According to r2SCAN, the (11-20) surface of Y2SbTe in R-3m (8.6 Å film) has a vacuum work function of 3.4 eV. At the rVV10 level, a 2D sheet of NbCrS5 in P2_1/m, No. 11 (2-layer-thick film) shows a magnetic moment per atom of 0.4 μB/atom. At the r2SCAN level, neutral Cd_{Zn} (site 3 of 3) in MgCdZn3O5 in Cm, No. 8 (pure-element reservoirs, 30-atom supercell) shows an energy of formation of 1.1 eV. At the HSE06 level, a Hf2Ta3Si4(100) slab in P2_1/c, No. 14 (12.8 Å thin film) (remark: doubtful: the average over energy may be far from the value at the Fermi level itself, and can even change the other way) shows an average DOS within approximately ±0.2 eV of the Fermi level of 0.311 states/eV per atom. According to r²SCAN+rVV10, Re_{Mg} in antifluorite Mg2Ge (substitution level 1/16) has a substitution energy of 3.8 eV. According to r2SCAN, a CaPt3P(100) slab in I4mm, No. 107 (8.0 Å thin film) has a γ_surf of 1.2 J/m2. According to PBEsol, BaZnCO3F2 in P63/m has a calculated maximum gap around the Fermi energy of 5.032 eV and a calculated E_gap (HOMO-LUMO) of 5.032 eV. At the HISS level, Ba3Ta2TiO9 in P-3m1, No. 164 shows a V/N of 13 Å³ per atom.